Calculated properties

With hybrid DFT (HSE06), we obtain for CdHgMg$_{2}$S$_{4}$ in I$\bar{4}$2m a net magnetization of 0.00 Bohr magnetons per atom.
Calculations on RuP4 in C2/c with DFT (r2SCAN) yield a net magnetization of 0.00 Bohr magnetons per atom.
With HSEsol, we obtain for RbNaAl2Te4 in P4/mcc a net magnetization of 0.00 Bohr magnetons per atom.
Calculations on Pt$_{2}$Co in P$\bar{3}$m1 with DFT (r2SCAN) yield a net magnetization of 0.00 Bohr magnetons per atom.
Calculations on Au$_{3}$WTa$_{2}$ in P4/mmm with DFT (r2SCAN) yield a net magnetization of 0.00 Bohr magnetons per atom.
With DFT (r2SCAN), we obtain for CuCo$_{4}$Nb$_{3}$Ti$_{2}$Ge$_{4}$Si in I$\bar{4}$m2 a net magnetization of 0.00 Bohr magnetons per atom.
With r²SCAN+rVV10, we obtain for CdZnInOF₅ in Cmm2, No. 35 a net magnetization of 0.00 Bohr magnetons per atom.
With DFT (r2SCAN), we obtain for Be$_{2}$Si$_{6}$H$_{11}$ in P$\bar{1}$ a net magnetization of 0.00 Bohr magnetons per atom.
With DFT (r2SCAN), we obtain for Sn4GeSbI in F222 a net magnetization of 0.00 Bohr magnetons per atom.
With r²SCAN+rVV10, we obtain for In$_{4}$Se$_{2}$S in Pnnm a net magnetization of 0.00 Bohr magnetons per atom.
Calculations on IrBa$_{3}$O$_{6}$ in C2/m with DFT (r2SCAN) yield a net magnetization of 0.00 Bohr magnetons per atom.
With DFT (r2SCAN), we obtain for YGdO$_{2}$Se in P3m1 a net magnetization of 0.00 Bohr magnetons per atom.